Simulation summary

Calculations on La2FeN2 [I4/mmm] with DFT-r2SCAN yield a plasma frequency of 2.95 eV, a rms Fermi velocity of 5.14 ×10⁵ m/s, a resistivity times mean free path of 29.4 ×10⁻¹⁶ Ω m², a lowest plasma frequency of 2.63 eV, a highest plasma frequency of 3.09 eV and a resistivity times mean free path along best axis of 25.7 ×10⁻¹⁶ Ω m².

With DFT-r2SCAN, we obtain for Ag4AlCa5 [P4/mmm] a plasma frequency of 5.41 eV, a rms Fermi velocity of 6.76 ×10⁵ m/s, a resistivity times mean free path of 12.8 ×10⁻¹⁶ Ω m², a lowest plasma frequency of 4.75 eV, a highest plasma frequency of 5.72 eV and a resistivity times mean free path along best axis of 11.0 ×10⁻¹⁶ Ω m².

With DFT-r2SCAN, we obtain for CNi2V4 [Fd-3m] a plasma frequency of 0.78 eV, a rms Fermi velocity of 1.33 ×10⁵ m/s and a resistivity times mean free path of 121 ×10⁻¹⁶ Ω m².

With DFT-r2SCAN, we obtain for LaMg9Rh3 [C2/m] a plasma frequency of 3.20 eV, a rms Fermi velocity of 3.38 ×10⁵ m/s, a resistivity times mean free path of 17.9 ×10⁻¹⁶ Ω m², a lowest plasma frequency of 2.64 eV, a highest plasma frequency of 3.46 eV and a resistivity times mean free path along best axis of 15.4 ×10⁻¹⁶ Ω m².